With DD-r²SCAN, we obtain for a phosphorus atom occupying a nitrogen lattice site paired with a gallium self-interstitial in wurtzite GaN (overall spin moment 0 μB when the defect charge is +3, 1 μB when it is +2, metastable arrangement when it is +3) (remark: one charge is never the lowest (negative U); such values missed their lab check) a vertical emission energy if radiative (electron capture at charge +3) of 0.90 eV, a vertical photoionization energy (electron release from charge +2) of 2.57 eV, a vertical emission energy if radiative (hole capture at charge +2) of 1.12 eV and a vertical photoionization energy (hole release from charge +3) of 2.79 eV.

Calculations on an In atom (bonded to 6 O at 2.09 to 2.36 Å) in amorphous mixed oxide of indium, gallium and zinc in the atomic proportions 2:3:1 (defect-free, melt-quenched sample 3) with LAK on r²SCAN geometries (remark: such values missed their lab check, which had only other elements; a learned potential made the glass) yield a quadrupole coupling C_Q of ¹¹⁵In of -88 MHz.

Calculations on SiH2I on CoSi2(111), Si-terminated, precovered with iPr-amd (1.3 nm⁻²) (1.49 nm² cell, iPr-amd: N,N'-diisopropylacetamidinate) with optB88-vdW//rev-vdW-DF2 (remark: the same calculation in rev-vdW-DF2 missed its lab check on clean surfaces; the clean surface's cell may differ in width) yield a change in adsorption energy from the clean surface (positive if weaker) of 0.03 eV.

Calculations on a bilayer of ZrSSe (Se-Zr-S from the bottom) on ZrSSe (S-Zr-Se from the bottom) sliding from AbC AcB to AbC BaC stacking (stacking listed bottom to top, anions in uppercase) with rev-vdW-DF2 (remark: not checked against measurements) yield a lattice constant (fixed at the lone layer's) of 3.713 Å, a change in the electrostatic potential step (vacuum above minus below) of -187.7 mV, a switchable 2D polarization (half the magnitude of the change in the vertical dipole per area) of 0.831 pC/m, a 2D elastic constant C11 of one layer of 71.9 N/m and a 2D elastic constant C12 of one layer of 14.2 N/m.